Simulation summary

1. LaRh2B2N [I4/mmm], substitutional O impurity at the N site (ON), 1 out of 5: r2SCAN+D3(BJ)-ATM density of states within about 0.4 eV of the Fermi energy 0.175 states/eV per atom
2. infinite-layer SrCuO2, substitutional Y impurity at the Sr site (YSr), 1 out of 8: HSE12s density of states within about 0.4 eV of the Fermi energy 0.131 states/eV per atom